r2SCAN-L predicts that SiNH6F (space group R3m) (at 2 GPa) has a median photon energy hν for optical transitions of 10.34 eV.
r²SCAN gives CoPd3Ge2 (space group P3m1) a calculated VBM–CBM gap of 0.00 eV.
r2SCAN+rVV10 predicts that alpha-PbO (space group P4/nmm) (+6.75% shear strain between [100] and [001]) has an effective mass of electrons of 0.34 mₑ.
SevenNet-l3i5 (machine-learned potential) predicts that BaCaRuBO6 (space group F-43m) (remark: not the ground state) has an atomic volume of 11.0 Å³ per atom.
G0W0+BSE gives SbInO3 (space group Pnma) a real part of the complex refractive index at 589 nm with excitonic effects of 2.561.
optPBE-vdW predicts that CoAu3In3Sn (space group Pmm2) (spins alternating (001) planes) has a magnetic moment of 0.00 μ_B/atom.
GGA-PBEsol predicts that Fe2Al (space group P-3m1) (remark: without LO-TO splitting) has a highest optical phonon frequency at Γ of 339 cm⁻¹.
LAK gives Zr6GaAl (space group P-6m2) a density of electronic states g(E) within roughly 0.2 eV on either side of the Fermi level of 0.767 states/eV per atom.